Simulation summary

formula & space group & case & method & remark & result \\
\hline
ZnCdHg4S2Se4 & Cm & +3% biaxial strain in the (100) plane & PET-MAD-S 1.6 (machine-learned potential) & - & energy difference ΔE with respect to the unstrained lattice 11.36 meV per atom; average of the two in-plane principal stresses (tension taken as positive) 2.227 GPa \\
CuN$_{2}$Na$_{5}$ & #139 & +1% [001] uniaxial strain & MACE-MPA-0 (machine-learned potential) & - & energy difference ΔE with respect to the unstrained lattice 0.616 meV per atom; stress along the uniaxial loading direction (positive for tension) 0.821 GPa \\
Ag$_{2}$SSe$_{5}$Ta$_{2}$ & #8 & +2% [010] uniaxial strain & PET-OMAD-S (machine-learned potential) & - & energy difference ΔE with respect to the unstrained lattice 2.742 meV per atom; stress along the uniaxial loading direction (positive for tension) 2.163 GPa \\
double perovskite Ca$_{2}$LaNbO$_{6}$ & - & -1% [001] uniaxial strain & PET-MAD-S 1.6 (machine-learned potential) & - & energy difference ΔE with respect to the unstrained lattice 0.571 meV per atom; stress along the uniaxial loading direction (positive for tension) -1.316 GPa \\
NiZn2O4 & Imma & -2.25% biaxial strain in the (010) plane, other dimensions held & r2SCAN meta-GGA & doubtful & energy difference ΔE with respect to the unstrained lattice 14.43 meV per atom \\
Cr$_{3}$Ir & #223 & -1.5% (001) biaxial strain & PET-OMat-S (machine-learned potential) & - & energy difference ΔE with respect to the unstrained lattice 8.262 meV per atom; average of the two in-plane principal stresses (tension taken as positive) -7.167 GPa \\
Hf$_{2}$PtS$_{2}$Se$_{4}$ & #8 & +2% [001] uniaxial strain & MACE-MPA-0+D3(BJ) (machine-learned potential) & - & energy difference ΔE with respect to the unstrained lattice 0.987 meV per atom; stress along the uniaxial loading direction (positive for tension) 0.711 GPa \\
AgBaN & #15 & -1.2% [010] uniaxial strain & PET-MAD-S 1.6 (machine-learned potential) & - & energy difference ΔE with respect to the unstrained lattice 0.657 meV per atom; stress along the uniaxial loading direction (positive for tension) -0.731 GPa \\
Ag$_{2}$GeHgSe$_{4}$ & #31 & biaxially strained by +2% in the (001) plane, cell otherwise fixed & N12 & - & energy difference ΔE with respect to the unstrained lattice 5.941 meV per atom; average of the two in-plane principal stresses (tension taken as positive) 1.877 GPa \\
InNTi$_{2}$ & #160 & -3% (11$\bar{2}$0) biaxial strain & PET-OMAD-S (machine-learned potential) & - & energy difference ΔE with respect to the unstrained lattice 23.14 meV per atom; average of the two in-plane principal stresses (tension taken as positive) -9.239 GPa \\
Cl$_{6}$Mg$_{2}$Pb & #162 & -1.5% (0001) biaxial strain & PET-OMAD-S (machine-learned potential) & - & energy difference ΔE with respect to the unstrained lattice 2.006 meV per atom; average of the two in-plane principal stresses (tension taken as positive) -0.870 GPa \\
F$_{6}$MgV & #12 & biaxially strained by +2% in the (100) plane, cell otherwise fixed & MACE-MPA-0+D3(BJ) (machine-learned potential) & - & energy difference ΔE with respect to the unstrained lattice 3.413 meV per atom; average of the two in-plane principal stresses (tension taken as positive) 1.836 GPa \\
Cs$_{2}$O$_{6}$RbRh & #225 & +2% (001) biaxial strain & GGA-PBEsol & - & energy difference ΔE with respect to the unstrained lattice 4.023 meV per atom; average of the two in-plane principal stresses (tension taken as positive) 1.654 GPa \\
MoN$_{6}$TaW$_{4}$ & #187 & +1.5% (11$\bar{2}$0) biaxial strain & PET-MAD-S 1.6 (machine-learned potential) & - & energy difference ΔE with respect to the unstrained lattice 8.166 meV per atom; average of the two in-plane principal stresses (tension taken as positive) 8.470 GPa \\
Ti4CoCu8Al3 & P4/mmm & +1.6% biaxial strain in the (001) plane & GGA-PBEsol & doubtful & energy difference ΔE with respect to the unstrained lattice 1.729 meV per atom \\
Ag$_{3}$Se$_{4}$Te & #65 & uniaxial strain ∥ [001]: +1%, transverse dimensions constant & PET-OMat-S (machine-learned potential) & doubtful: the cells may differ in a second way, such as a distortion that only some of them made, so their differences needn't come from the stated change & energy difference ΔE with respect to the unstrained lattice -4.783 meV per atom; stress along the uniaxial loading direction (positive for tension) 0.628 GPa \\
Pb$_{4}$Se$_{3}$SnTe$_{2}$ & #160 & +1.5% (11$\bar{2}$0) biaxial strain & GFN1-xTB (tight binding) & - & energy difference ΔE with respect to the unstrained lattice 5.812 meV per atom; average of the two in-plane principal stresses (tension taken as positive) 2.054 GPa \\
Al$_{2}$CoPt & #4 & uniaxial strain ∥ [100]: +1.5%, transverse dimensions constant & PET-OMat-S (machine-learned potential) & - & energy difference ΔE with respect to the unstrained lattice 2.389 meV per atom; stress along the uniaxial loading direction (positive for tension) 3.676 GPa \\
AuNi$_{6}$Pt & #123 & -2.25% (001) biaxial strain & EAM (force field) & - & energy difference ΔE with respect to the unstrained lattice 7.403 meV per atom; average of the two in-plane principal stresses (tension taken as positive) -4.672 GPa \\
Co$_{2}$Fe$_{3}$ & #164 & -1.5% (0001) biaxial strain & MEAM (force field) & - & energy difference ΔE with respect to the unstrained lattice 7.046 meV per atom; average of the two in-plane principal stresses (tension taken as positive) -5.898 GPa \\
ordered Sc$_{0.6}$In$_{0.4}$N & #71 & biaxially strained by +3% in the (100) plane, cell otherwise fixed & GGA-PBEsol & - & energy difference ΔE with respect to the unstrained lattice 29.45 meV per atom; average of the two in-plane principal stresses (tension taken as positive) 12.53 GPa \\
C5H4F2OS2 & C2/c & +1.5% biaxial strain in the (100) plane & rVV10 & - & energy difference ΔE with respect to the unstrained lattice 0.535 meV per atom; average of the two in-plane principal stresses (tension taken as positive) 0.424 GPa \\
SrIn2O4 & Ama2 & +1.5% biaxial strain in the (001) plane & PET-OMAD-S+D3(BJ) (machine-learned potential) & - & energy difference ΔE with respect to the unstrained lattice 2.642 meV per atom; average of the two in-plane principal stresses (tension taken as positive) 1.641 GPa \\
Ga$_{3}$InN$_{3}$Sb & #8 & +1.2% (001) biaxial strain & SevenNet-l3i5 (machine-learned potential) & - & energy difference ΔE with respect to the unstrained lattice 0.822 meV per atom; average of the two in-plane principal stresses (tension taken as positive) 0.562 GPa \\
Li$_{2}$MgS$_{4}$Si & #82 & biaxially strained by +2% in the (001) plane, cell otherwise fixed & PET-MAD-S 1.6 (machine-learned potential) & - & energy difference ΔE with respect to the unstrained lattice 4.256 meV per atom; average of the two in-plane principal stresses (tension taken as positive) 1.608 GPa \\
H$_{6}$Mg$_{2}$Ru & #225 & -1% [111] uniaxial strain & r2SCAN meta-GGA & - & energy difference ΔE with respect to the unstrained lattice 0.397 meV per atom; stress along the uniaxial loading direction (positive for tension) -1.405 GPa \\
AsNb & #109 & strained +2.25% in shear between [001] and [110] & GGA-PBEsol & - & energy difference ΔE with respect to the unstrained lattice 1.915 meV per atom; shear stress τ 1.824 GPa \\
Ca$_{8}$Co & #225 & +1.5% [110] uniaxial strain & GGA-PBEsol & - & energy difference ΔE with respect to the unstrained lattice 0.781 meV per atom; stress along the uniaxial loading direction (positive for tension) 0.427 GPa \\
brownmillerite In$_{2}$O$_{5}$Sr$_{2}$ & #46 & -0.8% (100) biaxial strain & SevenNet-l3i5 (machine-learned potential) & - & energy difference ΔE with respect to the unstrained lattice 0.957 meV per atom; average of the two in-plane principal stresses (tension taken as positive) -1.191 GPa \\
rhombohedral Bi$_{2}$Se$_{3}$ & - & uniaxial strain ∥ [11$\bar{2}$0]: +1%, transverse dimensions constant & r2SCAN+D3(BJ) & - & energy difference ΔE with respect to the unstrained lattice 0.727 meV per atom; stress along the uniaxial loading direction (positive for tension) 0.845 GPa \\
C$_{5}$H$_{8}$F$_{4}$N$_{2}$O & #15 & +1.5% (001) biaxial strain & r2SCAN+rVV10 & - & energy difference ΔE with respect to the unstrained lattice 0.319 meV per atom; average of the two in-plane principal stresses (tension taken as positive) 0.332 GPa \\
CLiN & #62 & strained +1.2% in shear between [001] and [010] & GGA-PBEsol & - & energy difference ΔE with respect to the unstrained lattice 0.027 meV per atom; shear stress τ 0.029 GPa \\